Calculated properties

Formula	Symmetry	System	experiment	Theory	Remark	Electron work function [eV]
S₂Se₂SnTi	Cm, no. 8	two-dimensional (2D) nanosheet, 3-layer	-	DFT-PBE	doubtful	5.93
ordered TiSi₀.₅Ge₀.₅	-	slab model of the (010) surface, roughly 7 angstroms thick, using the ordered phase's crystallographic axes, outermost germanium atoms replaced by platinum	-	DFT (LDA)	-	4.29
NiAs-type manganese(II) telluride (11-20)	-	4.2-Å-thick slab	MnTe (P63/mmc): work function = 5.14 eV (film, UPS)	DFT-PBEsol	not the ground state	4.75
CoFe intermetallic	Cmmm, no. 65	(010) surface, 8.0-Å-thick slab	-	PW91	-	4.08
marcasite-type RuP2	Pnnm	(100) surface, 10.2 Å film	-	DFT-PBE	-	4.94
C54 titanium digermanide (010)	Fddd, no. 70	8.5-Å-thick slab	-	DFT-PBE	-	4.51
IrIn2	Fddd	(010) surface, 7.5 Å film	-	DFT-PBEsol	-	4.38
Cu₂SnBi intermetallic	P-6m2, no. 187	(11-20) surface, 6.4-Å-thick slab	-	optB88-vdW	-	4.40
lithium iron arsenide (LiFeAs)	P4/nmm, no. 129	(100) surface, 3.7-Å-thick slab	-	DFT-PBEsol	doubtful	4.23
Bi2Te3-type In2Te3	R-3m	sheet, 3 layers	-	DFT (LDA)	-	5.43
ZrTaCN	R3m	(11-20) surface, 9.6 Å film	-	DFT-PBEsol	-	3.39
BiSb₃SeTe₅	-	P_Te (site 1 of 5) in a sheet, 10% P doping	-	DFT-PBE	doubtful	5.05
arsenopyrite-type cobalt diantimonide (001)	-	5.8-Å-thick slab	-	DFT-PBE	-	4.24
Nb3SnS8	-	sheet	-	DFT (r2SCAN)	-	5.55
Pb₃S₂Se (11-20)	P-3m1, no. 164	6.3-Å-thick slab	-	hybrid DFT (HSE06)	doubtful	4.40
SrLa intermetallic	P-6m2, no. 187	(11-20) surface, 9.6-Å-thick slab	-	DFT-PBE	-	2.60